DFT results

r²SCAN+rVV10//rev-vdW-DF2 gives the C$_{2}$H$_{2}$* + O* → CHC* + OH* step on the (10$\bar{1}$5) surface of Ru (remark: the same calculation in rev-vdW-DF2 missed its lab check) a barrier height from the separately adsorbed reactants of 1.61 eV.

RPBE//rev-vdW-DF2 gives the RhCl(CO)$_{2}$* + Zn* → Rh(CO)$_{2}$* + ZnCl* step on the (111) surface of Rh (remark: close to its periodic image, so may depend on the cell's size; a lower path, on which other bonds change too, may exist) a barrier height from the separately adsorbed reactants of 0.21 eV.

r²SCAN+rVV10//rev-vdW-DF2 gives the reaction HCOOH* + Br* → HCOO* + HBr* on Mo(110) (remark: the same calculation in rev-vdW-DF2 missed its lab check) a barrier height from the separately adsorbed reactants of 1.56 eV.

rev-vdW-DF2 predicts that the reaction Ir(acac)3* + O* → Ir(acac)2* + CH3C(O)2CHC(CH3)O* on Ir(111) precovered with 5.0 O per nm² (1.61 nm² cell, acac: acetylacetonate) (remark: this method missed its lab check on clean surfaces' barriers; the barrier may be too low, as DFT didn't follow the whole path; the path may rise further; only an estimate, as no saddle converged) has a barrier height from the separately adsorbed reactants of 2.66 eV.